Computed values

## silanol-terminated SiO$_2$ (α-cristobalite, (101) face) with 4.9 single ≡Si–OH sites per nm², Si atom (in a molecule with no bond to the surface; bonded to O and 3 C) of intact adsorbed SiMe3(OEt), adsorbed at a surface density of 0.61 × 10¹⁴ per cm²
PBEsol ΔSCF on r2SCAN+rVV10 geometries results
remark: not checked against measurements
core-level Si 2p3/2 binding-energy shift (relative to Si bonded to O and 3 C in gaseous SiMe3(OEt)): 0.12 eV

## Ge dangling bond (Ge_3≡Ge•) with added F near the Al$_2$O$_3$/Ge(001) interface, bottom interface Ge(001)/Al$_2$O$_3$, no. 2, 0.5 Å on the Ge side
r²SCAN results
remark: one site in one model; shallow levels aren't counted; a lower structure may be missing; the defect moves or rebonds away from this site
stable charge across the gap of Ge: 0.00 e

## bare Ru(0001) slab, MoO2Cl2 adsorbed on a full inhibitor layer of acetylacetone (enol) (bound by Hacac → C5H7O2* + ½ H2; 2.5 per nm²), less one molecule per cell,, surface cell area 1.57 nm², p = 10 Pa
transition-state theory on rev-vdW-DF2//r2SCAN+rVV10 results
remark: not checked against measurements; with estimated vibrations
log10 of the equilibrium fractional coverage by the intact molecule, ignoring reactions (400 °C): 0.0

## low-density amorphous InGaZnO$_4$ (5.53 g/cm³), O atom (bonded to 1 In and 2 Ga at 1.83 to 2.14 Å), undefected host, quenched structure no. 6
HSE06 on r2SCAN geometries results
remark: such values missed their lab check; a learned potential made the glass
quadrupole coupling C_Q of ¹⁷O: 5.37 MHz

## gas-phase dissociation Ta(NtBu)Br⁻ → TaBr⁻ + NtBu
ωB97M-V//ωB97X-D3(BJ) results
remark: not checked against measurements
dissociation energy at 0 K: 6.37 eV

## CH$_2$* on I-precovered Ir(111), 5.8 I nm⁻², supercell area of 1.03 nm²
rev-vdW-DF2 results
remark: an adsorbed state may be short-lived
net Bader charge on the adsorbate: -0.22 e
work function change on adsorption: 0.19 eV
highest harmonic wavenumber of the adsorbate: 3028 cm-1

## clean ($\bar{1}$11) surface of monoclinic HfO$_2$, ordered monolayer of the phosphonic acid C6H7O3P (R-PO(OH)2 → RPO3H* + H*, R = phenyl, H* on a surface anion), grafting density 2.29 molecules/nm², 1 per simulation cell
r2SCAN+rVV10 on rev-vdW-DF2 geometries results
remark: this kind of calculation missed its lab check; such changes were mostly too negative; protons moved, so the layer isn't quite the equation's product
change in work function on coating (the step in the vacuum level, with no band bending): -1.38 eV

## silicon in Fd$\bar{3}$m, No. 227, uniaxial tension along [100] superimposed on a constant hydrostatic tensile stress of 2 GPa, other stress components relaxed, stress and strain relative to the hydrostatic state
r²SCAN results
true tensile stress (at 30% tensile strain): 28.6 GPa
true tensile stress (at 32.5% tensile strain): 27.8 GPa

## Ti(NH$_3$)F$_2$* dissociation into TiF$_2$* and NH$_3$* on the N/Ti-terminated TiN(100) surface
harmonic transition-state theory on r2SCAN+rVV10//rev-vdW-DF2 results
remark: the same calculation in rev-vdW-DF2 missed its lab check on barriers
log10 of the forward rate constant in s⁻¹ (200 °C): 6.5
log10 of the forward rate constant in s⁻¹ (300 °C): 7.5
log10 of the forward rate constant in s⁻¹ (400 °C): 8.3
log10 of the backward rate constant in s⁻¹ (300 °C, per site at unit coverages): 9.6

## reaction Co(iPr-dad)* → Co* + iPr-dad* on Al/Co-terminated CoAl(110), iPr-dad: 1,4-diisopropyl-1,4-diazabutadiene
harmonic transition-state theory on RPBE//rev-vdW-DF2 results
remark: may include the slab's own magnetism; the program warned about an electronic state; DFT didn't follow the whole path
log10 of the backward rate constant in s⁻¹ (300 °C, per site at unit coverages): 0.6